Simulation summary

r²SCAN+U run on Ba2FeSnO6 (#225) finished: mean Bader charge on barium atoms = 1.58 e, mean Bader charge on iron atoms = 1.98 e, mean Bader charge on tin atoms = 2.51 e, mean Bader charge on oxygen atoms = -1.28 e
r²SCAN run on MgIrPdZn (Pmmm) finished: mean Bader charge on magnesium atoms = 1.61 e, mean Bader charge on iridium atoms = -1.28 e, mean Bader charge on palladium atoms = -0.77 e, mean Bader charge on zinc atoms = 0.44 e
r²SCAN run on TlPm(SeO4)2 (C2/m) finished: mean Bader charge on thallium atoms = 0.88 e, mean Bader charge on promethium atoms = 2.36 e, mean Bader charge on selenium atoms = 3.01 e, mean Bader charge on oxygen atoms = -1.16 e
r²SCAN+rVV10 run on RhCuSb6 (#12) finished: mean Bader charge on rhodium atoms = -0.61 e, mean Bader charge on copper atoms = -0.06 e, mean Bader charge on antimony atoms = 0.11 e
r²SCAN run on VRhIr4 (#65) finished: mean Bader charge on vanadium atoms = 1.39 e, mean Bader charge on rhodium atoms = -0.17 e, mean Bader charge on iridium atoms = -0.30 e
r²SCAN run on Cs3Ga3V4O16 (#2) finished: mean Bader charge on cesium atoms = 0.91 e, mean Bader charge on gallium atoms = 2.02 e, mean Bader charge on vanadium atoms = 2.26 e, mean Bader charge on oxygen atoms = -1.11 e
r²SCAN run on ScMgPt (#62) finished: mean Bader charge on scandium atoms = 1.61 e, mean Bader charge on magnesium atoms = 1.50 e, mean Bader charge on platinum atoms = -3.11 e
r²SCAN run on MgZrSb (#139) finished: mean Bader charge on magnesium atoms = 1.51 e, mean Bader charge on zirconium atoms = 0.54 e, mean Bader charge on antimony atoms = -2.05 e
r²SCAN run on Rb3KSb2O5 (#8) finished: mean Bader charge on rubidium atoms = 0.84 e, mean Bader charge on potassium atoms = 0.85 e, mean Bader charge on antimony atoms = 1.68 e, mean Bader charge on oxygen atoms = -1.34 e
r²SCAN run on Hf3GeC2 (#194) finished: mean Bader charge on hafnium atoms = 1.84 e, mean Bader charge on germanium atoms = -1.18 e, mean Bader charge on carbon atoms = -2.17 e
r²SCAN+rVV10 run on HgP2 (#194) finished: mean Bader charge on mercury atoms = 0.03 e, mean Bader charge on phosphorus atoms = -0.01 e
r²SCAN run on Hf3Zr3MnBi2 (#189) finished: mean Bader charge on hafnium atoms = 0.77 e, mean Bader charge on zirconium atoms = 1.04 e, mean Bader charge on manganese atoms = -2.02 e, mean Bader charge on bismuth atoms = -1.70 e
r²SCAN run on HfPo (#194) finished: mean Bader charge on hafnium atoms = 1.21 e, mean Bader charge on polonium atoms = -1.21 e
r²SCAN run on Ba3Ca(CN2)N2 (#62) finished: mean Bader charge on barium atoms = 1.36 e, mean Bader charge on calcium atoms = 1.43 e, mean Bader charge on carbon atoms = 1.58 e, mean Bader charge on nitrogen atoms = -1.77 e
r²SCAN run on Na2HgO2 (I4/mmm) finished: mean Bader charge on sodium atoms = 0.87 e, mean Bader charge on mercury atoms = 0.67 e, mean Bader charge on oxygen atoms = -1.20 e
r²SCAN run on La5Sn3Cl (P63/mcm) finished: mean Bader charge on lanthanum atoms = 1.30 e, mean Bader charge on tin atoms = -1.88 e, mean Bader charge on chlorine atoms = -0.89 e